Hf3Co2In3 (P-62m, hexagonal) / DFT-r2SCAN / net magnetization: 0.00 μB per atom
ordered Mg0.25Zn0.75Te (I-42m, tetragonal) / r²SCAN+rVV10 / crystal density: 5.16 g cm⁻³ / energy relative to competing phases: 14 meV/atom / atomization energy per atom: 2.75 eV per atom
Bi2(SeO3)2(SeO4) (C2/c), Sn on Bi's site / the study of a defect (r²SCAN, against HSE06's band edges) / E_form (mid-gap Fermi level, growth conditions favoring the defect): 2.21 eV
Ca2HfO4 (Pbam, orthorhombic), (010) surface plane / DFT-r2SCAN / surface energy: 1.33 J/m²
Ba3Zn2In3 (Cmcm, orthorhombic) / r²SCAN+rVV10 / net magnetization: 0.00 μB per atom
CaCoTi(PO4)3 (R3c, rhombohedral) / DFT-r2SCAN / net magnetization: 0.00 μB per atom
PbZn16Ti7O32 (C2/m), (110) surface / DFT-r2SCAN (remark: may be polar) / surface energy: 1.23 J/m²
FeAsSe (P2_1/c, monoclinic) / G₀W₀@r²SCAN (with r²SCAN's spin-orbit coupling added) / smallest direct bandgap in single-shot GW (G₀W₀) with spin–orbit effects: 0.80 eV / calculated Eg,dir − Eg (G0W0+SOC): 0.06 eV
SrGaAlS4 (Fddd, orthorhombic) / DFT-HSE06 / calculated bandgap energy: 4.21 eV
ordered Sr0.8Ca0.2O (I4/m, tetragonal) / DFT-r2SCAN / bulk elastic modulus: 97 GPa
Sc3In2Se6 (C2/m, monoclinic), (001) surface plane / r²SCAN+rVV10 / WF: 4.31 eV
LaYO2(O2) (Cm, monoclinic) / DFT-r2SCAN / bulk elastic modulus: 141 GPa